Computed values

Na5AuSb2 (R-3m) by PBE → directional harmonic mean hole mass ⟨1/m_h*⟩⁻¹ 0.378 m₀
Bi2Te2S, freestanding sheet by PBE → directional harmonic mean hole mass ⟨1/m_h*⟩⁻¹ 0.350 m₀